We ran RS-DDH on triclinic Ga2 Mg1 Se3 Te1 in P1, No. 1 and found that its theoretical band gap is 2.67 eV.